We ran r²SCAN molecular dynamics on a primary O recoil in ZnGaInO4 (layered, Ga/Zn-ordered structure, axes b < a < c, bonded to 3 In and 1 Zn, 182-atom cell at 0 K, kicked about 3° off [001], 60° from pointing at a bonded neighbour, on a line that passes 1.7 Å from the Zn atom 4.1 Å ahead, one trajectory after a recoil of 14.3 eV) (remark: may be off, as a trajectory didn't conserve energy well) and found that its displacement of the primary knock-on atom from its lattice site at 2.57 fs is 0.33 angstrom, its displacement of the primary knock-on atom from its lattice site at 4.29 fs is 0.55 angstrom, its displacement of the primary knock-on atom from its lattice site at 6.03 fs is 0.76 angstrom, its displacement of the primary knock-on atom from its lattice site at 8.78 fs is 1.07 angstrom, its displacement of the primary knock-on atom from its lattice site at 12.82 fs is 1.47 angstrom and its displacement of the primary knock-on atom from its lattice site at 18.65 fs is 1.96 angstrom.
We ran HSE06 on Si on Hf's site next to interstitial H in HfZrO4 [Pc] (polar orthorhombic phase, Hf and Zr in alternate (001) planes, charge 0, spin 1/2, about C1 symmetry, nucleus: Zr with 7 O at 2.09 to 2.31 Å, 3.3 Å from the atom with the most spin) (remark: this charge is never the stable one; the isotropic part is numerically unsure by about 3 MHz; the isotropic part lacks core polarization) and found that its a_iso(⁹¹Zr) is -5.10 MHz.
When Si vacancy migration in cubic RuSi [Pm-3m] (self-diffusion, chemical potentials bounded by the elemental phases or spontaneous vacancy formation, competing compounds not considered) is calculated with PBEsol on r²SCAN geometries (remark: the same calculation in r2SCAN missed its lab check; diffusion in real samples may be far faster), the E_a for diffusion, equilibrium c_v, Ru-rich is 1.96 eV and the E_a for diffusion, equilibrium c_v, Si-rich is 2.88 eV.
We ran r²SCAN+rVV10 on the etch step CF4(g) → CF3 (on 1 O and 1 Sr) + F (on 4 Sr and 1 Ti), with the surface's Ti-O, Sr-O and Sr-O parted (CF4 breaking its C-F bond) on clean tetragonal SrTiO3(001) with SrO as the outermost layer (simulation cell with a 1.21 nm² cross-section parallel to the surface) (remark: not checked against measurements) and found that its E_ads of the reactant prior to reaction (more negative = stronger binding) is -0.30 eV and its ΔE_rxn (separated reactants → product) is -3.35 eV.